GaCuCoAs (010) surface (space group No. 31), film thickness 17.3 Å / RPBE / WF 4.32 eV
SnGeSb4Te8 (space group No. 8), two-dimensional crystal, 2 monolayers / rVV10 (remark: doubtful) / WF 4.48 eV
rutile VO2 (100) surface, film thickness 6.8 Å / DFT (PBE) / WF 5.33 eV [experimental value: VO2 (P21/c): work function = 4.81 eV]
Al5W (10-10) surface (space group No. 182), film thickness 12.6 Å / DFT (PBE) / WF 4.13 eV
tetragonal Fe2As (100) surface, film thickness 7.3 Å / r2SCAN+rVV10 / WF 4.66 eV
CuPd2Li (110) surface (space group No. 225), film thickness 6.4 Å / DFT (PBE) / WF 4.53 eV
Al2Mg, film with its surfaces parallel to the (0001) planes, ~7 Å thick ({111} of the parent cubic lattice), outermost Al replaced by In / DFT (PBE) (remark: doubtful) / WF 3.67 eV
frohbergite (FeTe2), (001) face, film thickness 5.8 Å / DFT (PBE) (remark: doubtful) / WF 4.67 eV
HfScSi (10-10) surface (space group No. 194), film thickness 4.0 Å / DFT (PBEsol) / WF 3.09 eV
ZrTeSe, two-dimensional crystal / r2SCAN+rVV10 / WF 5.10 eV
FeB (001) surface (space group No. 62), film thickness 7.9 Å / optB88-vdW / WF 4.84 eV [experimental value: FeB (Pnma): work function = 3.6 eV]
MoWNb2S8 (space group No. 8), two-dimensional crystal, number of layers: 1 / vdW-DF2 / WF 6.21 eV
PdCo2 (11-20) surface (space group No. 164), film thickness 3.9 Å / DFT (r2SCAN) / WF 4.47 eV
Pb3Sn (space group P63/mmc), (0001) surface, 11.3 Å film / PW91 / WF 3.93 eV
SiWN2 (11-20) surface (space group No. 156), film thickness 8.7 Å / DFT (PBE) / WF 4.62 eV
SnSb (100) surface (space group No. 119), film thickness 9.1 Å / optB88-vdW / WF 4.32 eV
MnP-type PtSi (100) surface, film thickness 11.1 Å / revPBE / WF 4.98 eV [experimental value: PtSi (Pnma): work function = 5.4 eV (300 K)]
L10 CuNi (110) surface, film thickness 7.0 Å / DFT (LDA) / WF 5.21 eV
IrRhO4 (010) surface (space group No. 65), film thickness 9.7 Å / PW91 / WF 6.30 eV
Ti2SeS (space group P-6m2), (11-20) surface, 11.5 Å film / DFT (PBEsol) / WF 3.81 eV
NbTe4 (110) surface (space group No. 124), film thickness 13.8 Å / DFT (PBE) / WF 3.82 eV
BiInAg2Li4 (11-20) surface (space group No. 160), film thickness 11.6 Å / DFT (PBEsol) / WF 3.82 eV
FeNi (11-20) surface (space group No. 166), film thickness 4.9 Å / DFT (PBE) / WF 3.81 eV
CoFe (space group R-3m), (11-20) surface, 6.2 Å film / DFT (PBEsol) / WF 4.37 eV
GeSb2Se2Te2, iodine on the tellurium site (3-fold site) in a sheet, on 1 of 8 sublattice sites / hybrid DFT (HSE06) (remark: doubtful) / WF 4.74 eV
GaTe, neutral Te-on-Ga antisite in a sheet, 36-atom cell / WC (remark: doubtful) / WF 4.75 eV
ZrSiC2 (10-10) surface (space group No. 186), film thickness 11.7 Å / DFT (PBE) (remark: doubtful: the cells may differ in a second way, such as a distortion that only some of them made, so their differences needn't come from the stated change) / WF 4.13 eV
Ni3Zn2Ga (space group P4/mmm), (110) surface, 5.9 Å film / DFT (r2SCAN) / WF 4.67 eV
MoGe (space group P6/mmm), (10-10) surface, 10.9 Å film / revPBE / WF 4.02 eV
TaTe4 (space group P4/mcc), (100) surface, 19.8 Å film / DFT (PBE) / WF 4.70 eV
VS2 (space group No. 166), two-dimensional crystal, number of layers: 1 / DFT (r2SCAN) / WF 5.56 eV
Nb4As3P (010) surface (space group No. 8), film thickness 6.8 Å / WC / WF 4.14 eV